DFT results

the reaction Ni(CH3)Cl* + H* → NiCl* + CH4* on Al-terminated Ni2Al3(10-11) by rev-vdW-DF2 (remark: the saddle is only one stage's, and another may be higher; DFT didn't follow the whole path) => dTS(Ni-C), breaking bond 2.04 Å, C-H bond length in the transition state (forming bond) 1.62 Å, modulus of the imaginary harmonic frequency of the transition structure on a rigid slab 938 cm^-1, Bader charge on the adsorbate in the transition state (net) -2.07 e, zero-point vibrational energy correction to the forward reaction barrier 0.03 eV
the reaction Ni(CH3N(CH3)CH2C(CH3)O)(dmap)* → Ni(dmap)* + CH3N(CH3)CH2C(CH3)O* on Al-terminated NiAl(100), dmap: 1-dimethylamino-2-propoxide by rev-vdW-DF2 (remark: an earlier saddle may be higher) => dTS(Ni-C), breaking bond 2.27 Å, modulus of the imaginary harmonic frequency of the transition structure on a rigid slab 51 cm^-1, Bader charge on the adsorbate in the transition state (net) -3.29 e, zero-point vibrational energy correction to the forward reaction barrier -0.06 eV
the reaction NiCp2* → Ni(Cp)* + (Cp)* on Ni/Si-terminated NiSi(111) precovered with 1.3 (Cp) per nm², 1.54 nm² cell by rev-vdW-DF2 (remark: the saddle is mainly another motion than the bond's breaking) => dTS(Ni-C), breaking bond 1.97 Å, modulus of the imaginary harmonic frequency of the transition structure on a rigid slab 124 cm^-1, Bader charge on the adsorbate in the transition state (net) -0.60 e, zero-point vibrational energy correction to the forward reaction barrier -0.11 eV